At the r2SCAN+DMFT at 600 K with a fixed double counting level, AlFeNb (Amm2, #38) (double counting: fixed, kelvin: 600, wavelength: 633) shows a paramagnetic gap from the DMFT optics calculation of 0.0 eV, a R(633 nm) from DMFT of 60 %, a DMFT-calculated linear absorption coefficient for 633 nm light of 75.7 per μm, a conductivity spectral weight from 0 to 0.5 eV in DMFT, normalised to its band-theory value of 89 %, a solar absorptivity of the planar metal surface from dynamical mean-field theory of 38 % and a daylight transmittance of a 10 nm film of the metal from dynamical mean-field theory of 18 %.